First-principles data

With r²SCAN+rVV10, we obtain for the reaction NH3(g) + CH3* → NH2* + CH4(g) (exchange with a surface group; the molecule's H atom bonds to the surface group's C atom, and the rest of the molecule stays on the surface) at a surface Ga atom on (0001) surface of GaN with hydrogen coverage outside the reaction site and a single magnesium atom in the nearest like top-layer position not bonded to that site (H adatoms at 0.75 per surface atom, one of them on an adjacent Ga, 1.05 nm² cell) (remark: other bonds change too; the surface rearranged as it relaxed) a ΔE_ZPE for the forward barrier, measured from the beginning of the path of -0.17 eV, a zero-point vibrational contribution to the energy of the activated complex, relative to the separated reactants of -0.03 eV, a change in zero-point energy on adsorption, before reaction of 0.12 eV and a zero-point vibrational contribution to the energy of reaction, from isolated reactants to isolated products of 0.02 eV.

With scalar-relativistic MP2, we obtain for a pair of neutral Sr and Nb atoms in vacuum (lowest electronic state found, unrestricted calculation) (remark: unlike r2SCAN's) a number of unpaired electrons (nα − nβ) at r = 1.8 Å of 1 and a number of unpaired electrons (nα − nβ) at r = 2 Å of 1.

With r²SCAN ΔSCF on r²SCAN+rVV10 geometries, we obtain for a Zn atom (bonded to 2 C, and to 3 Mo of the surface) of intact adsorbed ZnEt2 on Mo(110) with half a monolayer of O adsorbed at three-fold hollows in a (2×1) pattern (coverage 0.89 × 10¹⁴ cm⁻²) (remark: its lab check passed, but had no case like this; its calibration, in a metal, may not carry over; at best metastable, as a reacted form is lower) a Zn 2p3/2 core-level binding energy relative to EF (calibrated against one experimental peak) of 1021.23 eV.

With PBEsol on HSE06 geometries, we obtain for an oxygen-on-nitrogen antisite defect complexed with a vacant nitrogen site in sinoite (disilicon dinitride oxide) (charge -1, spin 1/2, about C1 symmetry, nucleus: N with 3 Si at 1.71 to 1.80 Å, 3.77 Å from the atom with the most spin) a ¹⁴N Fermi contact hyperfine constant of 31.7 MHz, a ¹⁴N anisotropic hyperfine constant b (A∥ = a + 2b) of 1.85 MHz, a ¹⁴N nuclear quadrupole coupling constant of -2.16 MHz and a local spin population from Voronoi analysis of 0.054 electrons.

With transition-state theory on r²SCAN+rVV10, we obtain for the reaction C4H10N* + H2O → BuNH2 + OH* at a full inhibitor layer of butylamine (bound by BuNH2 + OH* → C4H10N* + H2O; 4.2 per nm²) on amorphous HfO2 with 6.7 OH per nm² (1.19 nm² cell, gas at 10 Pa) (remark: this method missed its lab check on layers' densities and losses; a higher saddle may lie on the way; a lower path may exist; an unconfirmed saddle; one patch of a glass that a learned potential made; with estimated vibrations) an Arrhenius activation energy at 250 °C, relative to the adsorbed state of 1.08 eV, a log₁₀ of the Arrhenius prefactor for the surface reaction starting from the adsorbed state, in s⁻¹, at 250 °C of 15.7, a log10(k/s⁻¹) from the adsorbed state at 250 °C of 5.3, a log10(k_−1/s⁻¹) for the reverse step at 250 °C of 6.4 and a log10 of the probability of reaction per gas-surface collision at 250 °C of -3.8.

With RPBE//rev-vdW-DF2, we obtain for the reaction Rh(C2H4)2Cp(g) + 2 Al(C2H5)3(g) → RhAl(s) + Al(C2H5)2Cp(g) + 5 C2H4(g) + C2H6(g) + H2(g) (remark: this method missed its lab check, putting depositions too far uphill) a ΔE_elec of reaction of -0.71 eV, a reaction Gibbs energy at 200 °C with all gaseous species at partial pressures of 1 bar of -4.28 eV, a reaction Gibbs energy at 300 °C with all gaseous species at partial pressures of 1 bar of -4.94 eV and a reaction Gibbs energy at 400 °C with all gaseous species at partial pressures of 1 bar of -5.58 eV.

Calculations on the aqueous cleavage of the Si-Si bond of SiH(SiH3)(OH)-SiH3 (a cluster model of silicon) by HF (3 further explicit waters, etchant at 1 mol/L, an alternative to the lowest path found, associative path) with DLPNO-CCSD(T)/CBS//B3LYP-D4 plus ωB97M-V/SMD solvation (remark: this method missed its lab check) yield a Δ‡G at 25 °C (greatest increase from the reactants or any preceding local minimum) of 102.9 kJ mol⁻¹.

Calculations on the dissociation of adsorbed AlHCl into adsorbed AlCl and H on the Al/Ir-terminated IrAl(110) surface with harmonic transition-state theory on optB88-vdW//rev-vdW-DF2 (remark: the same calculation in rev-vdW-DF2 missed its lab check on barriers) yield a log10 of the site-normalized backward rate constant in s⁻¹ at unit coverages, 300 °C of 10.7.

With r²SCAN, we obtain for thiospinel CuRh₂S₄ (after r2SCAN structural relaxation) a resistivity–mean free path product, constant-λ approximation of 25.8 ×10⁻¹⁶ Ω m².

With rev-vdW-DF2, we obtain for CH3N(CH2)CH2CN(CH3)CH3 adsorbed on Ni(111) a shortest C–Ni bond length between adsorbate and surface of 1.90 angstrom, a shortest N–Ni bond length between adsorbate and surface of 2.02 angstrom, a C-N bond length of the adsorbed species of 1.48 angstrom and a C–C bond length in the adsorbate of 1.52 angstrom.

With one-shot HSE06 on r²SCAN+rVV10 orbitals and geometries, we obtain for a freestanding Al₂O₃ thin film with (100) surfaces and 6 cation layers derived from the bulk θ structure (C2/m) (2×1 slab with H₂O adsorbed on both sides, 5 per 33 Å² on each, indexed to a 11.8 × 2.9 × 5.6 Å cell) (remark: the same calculation in r2SCAN+rVV10 missed its lab check) a surface energy per unit area (mean of both faces, relative to the crystal and free H2O at 0 K) of -0.70 J/m^2 and a binding energy per adsorbed H₂O relative to the pristine film (negative for favorable binding) of -0.558 eV.

Calculations on chlorine substituting for carbon in 4H-carborundum (4H polytype, charge +2, spin 1/2, on the hexagonal site of C, about Cs symmetry, nucleus: Si with 4 C at 1.88 to 1.90 Å and 1 Si at 2.62 Å, 2.62 Å from the atom with the most spin, mean of 2 alike) with PBEsol on HSE06 geometries (remark: the isotropic part lacks core polarization) yield a ²⁹Si isotropic hyperfine coupling constant of -27.3 MHz and a silicon-29 dipolar hyperfine coupling constant (A∥ − A_iso)/2 of -1.06 MHz.

With r²SCAN, we obtain for magnesium substituting for aluminum in ordered In₀.₁₂₅Al₀.₈₇₅N (Cm, No. 8) (ordered compound, not a random alloy, Wyckoff site 2a, 4 × N at d_avg = 1.91 Å) an unpaired-electron count n_unp at a net charge of 0 of 1 and an unpaired-electron count n_unp at a net charge of -1 of 0.0.

Calculations on the gas-phase reaction Ta(OMe)5 → Ta(OMe)4 + OMe with PBE0-D3(BJ) (remark: not checked against measurements) yield a BDE_298 of 406.6 kJ mol⁻¹ and an entropy of reaction at 298 K and 1 bar of 189 J/(mol K).

With r²SCAN, we obtain for the fcc Cu(111) / Zr-terminated CuAl2-type Zr2Si(110) junction (stack order bottom → top, 13:3 coincidence-lattice match, strained by at most 1.4%, twist angle 11° between consecutive crystals' close-packed rows) (remark: this method missed its lab check; an idealized interface) a Wa for Zr₂Si over Cu of 2.99 J/m^2.

Calculations on an O atom (bonded to 2 In and 1 Zn; to 3 In and 1 Zn without the defect; 2.60 Å from the defect) at an O vacancy holding one H (charge +1; as H on metal; the missing O was bonded to 2 In and 1 Ga; nearest metals Ga at 1.8 Å, In at 2.2 Å, In at 2.4 Å, Ga at 3.4 Å and Zn at 3.5 Å) in amorphous phase of In-Ga-Zn-O with 3:1:2 cation stoichiometry with HSE06 on r²SCAN geometries (remark: such values missed their lab check; a learned potential made the glass) yield a nuclear quadrupole coupling constant C_Q of ¹⁷O of 5.35 MHz.

Calculations on an O atom (bonded to 3 Ga at 1.85 to 1.89 Å) (the higher in coupling of 2 such) in amorphous Ga-Zn oxide (Ga:Zn = 1:1) (defect-free, quenched sample 1) with LAK on r²SCAN geometries (remark: such values missed their lab check; a learned potential made the glass) yield a nuclear quadrupole coupling constant C_Q of ¹⁷O of 5.44 MHz.

With ωB97M-V//ωB97X-D3(BJ), we obtain for gaseous SiCl2Br2 (name: dibromodichlorosilane) a Br 4p weight in the excess-electron MO of the relaxed anion of 40 %, a Si 3s weight in the excess-electron MO of the relaxed anion of 29 %, a Si 3p weight in the excess-electron MO of the relaxed anion of 17 %, a Cl 3p weight in the excess-electron MO of the relaxed anion of 8 % and an rms radius of the anion orbital holding the extra electron after geometry relaxation of 2.3 angstrom.

With HSE, we obtain for interstitial rhodium in beta-trisilicon tetranitride (net spin moment: 2 μB for charge +1, 1 μB for charge 0) (remark: such barriers missed their lab check, and real ones can be far lower) a Marcus barrier height for electron trapping at the defect with charge +1 of 0.99 eV, a ΔEb for hole capture, q = 0 (classical, from potential energy curves along the configuration coordinate) of 1.83 eV and a Marcus hole-capture barrier, q = 0 of 1.61 eV.

Calculations on Co_Al at the (111) SISF in scandium trialuminide (Pm-3m, No. 221) (displacement vector 1/3[-1-12]) with r²SCAN yield a magnetic moment of Co at the site nearest the fault plane of 1.41 Bohr magnetons and a m_Co away from the fault (bulk-like site) of 1.59 Bohr magnetons.

With PBEsol on r²SCAN+rVV10 geometries, we obtain for Sc substituting for Al paired with O substituting for N at the 180° domain wall on (21-30) in wurtzite AlN (IDB* wall with one kink per 2.5 unit cells, moving by kink propagation, q = +1, defect sites (0.333, 0.667, 0) and (-0.333, 0.333, 0) in the non-polar parent cell, wall area per defect 82 Å²) (remark: not checked against measurements) an energy barrier for moving the defect-free domain wall over the same wall area of 0.940 eV.

With harmonic transition-state theory on r²SCAN+rVV10//rev-vdW-DF2, we obtain for the reaction AlH(iPr-amd)* → Al(iPr-amd)* + H* on Co(0001) (iPr-amd: N,N'-diisopropylacetamidinate) (remark: the same calculation in rev-vdW-DF2 missed its lab check on barriers) a log10 of the forward rate constant in s⁻¹ at 200 °C of 10.9, a log10 of the forward rate constant in s⁻¹ at 300 °C of 11.3, a log10 of the forward rate constant in s⁻¹ at 400 °C of 11.5 and a log10 of the site-normalized backward rate constant in s⁻¹ at unit coverages, 300 °C of -2.7.

Calculations on the reaction Hf(NMe2)4 → Hf(NMe2)3* + NMe2* (Hf(NMe2)4 = tetrakis(dimethylamido)hafnium) at a full inhibitor layer of benzaldehyde (bound by benzaldehyde → C7H5O* + ½ H2; 2.0 per nm²) on clean W(110) (in-plane cell area 1.48 nm², pressure of the gas 10 Pa) with transition-state theory on rev-vdW-DF2//r²SCAN+rVV10 (remark: not checked against measurements; from a constrained structure, not a true saddle; the inhibitors move aside, over an unknown barrier; with estimated vibrations) yield a log10(k/s⁻¹) from the adsorbed state at 250 °C of 2.0.

Calculations on a C atom (bonded to 3 H and C; one of 2 alike) of intact adsorbed iPrOH on clean Ge(100)-p(2×2) surface with asymmetric dimers (coverage 0.78 × 10¹⁴ cm⁻²) with PBEsol ΔSCF on r²SCAN+rVV10 geometries (remark: not checked against measurements) yield a core-level C 1s binding-energy shift (relative to C bonded to 3 H and C in gaseous iPrOH) of -0.85 eV.